Simulation summary

| Formula | Case | Method | Remark | Transition level above valence band of amorphous InGaZnO4 (+4/+3) [eV] | Transition level above valence band of amorphous InGaZnO4 (+2/+1) [eV] |
|---|---|---|---|---|---|
| near-interfacial V_O with a neighboring 2 O → 2 N substitution in the a-SiO2/a-InGaZnO4 stack (model 2) | distance from interface 2 into the amorphous InGaZnO4: 0.5 Å | HISS | one site in one model; a metastable level in HSE06; the glass itself may hold the carrier; the defect moves or rebonds away from this site; includes a wider rearrangement of the stack; an unsure charge correction; the same calculation in HSE06 missed its lab check | 2.89 | 3.40 |